Calculated properties

With mTASK, we obtain for the (010) surface of TiNb2Mo6 (P-1) (13.3 Å film) (remark: doubtful: the run may have ended in a false, metastable or unconverged electronic or spin state) a workfunction of 4.0 eV. With HSEsol, we obtain for a (1 1 0)-oriented surface of GaZn2Sc3 (P4/mmm, no. 123) (t_film = 7.0 Å) a workfunction of 4.1 eV.